Calculated properties

H-transfer step from adsorbed CH3CH(CH3)C(CH3)CH3 to the Ru(10-15) surface, CH3CH(CH3)C(CH3)CH3* → CH3C(CH3)C(CH3)CH3* + H* by harmonic transition-state theory on r2SCAN+rVV10//rev-vdW-DF2 (remark: the same calculation in rev-vdW-DF2 missed its lab check on barriers) => log10 kf(200 °C) in s⁻¹ 13.0, log10 kf(300 °C) in s⁻¹ 13.1, log10 kf(400 °C) in s⁻¹ 13.1, log10 of the site-normalized backward rate constant in s⁻¹ at unit coverages, 300 °C 4.9
Mo(CO)2* → Mo(CO)* + CO* on Mo(110) precovered with 10.7 N atoms/nm², cell cross-section 1.12 nm^2 by harmonic transition-state theory on rev-vdW-DF2 (remark: this method missed its lab check on clean surfaces' barriers; the surface itself rearranges; the layer has a lower arrangement that the search missed; the barrier may be too high, as the path starts above the reactants' lowest state; the layer rearranges into a higher form than its reference, and a lower one may exist) => log10 kf(200 °C) in s⁻¹ -4.4, log10 kf(300 °C) in s⁻¹ -1.4, log10 kf(400 °C) in s⁻¹ 0.6, log10 of the site-normalized backward rate constant in s⁻¹ at unit coverages, 300 °C -6.2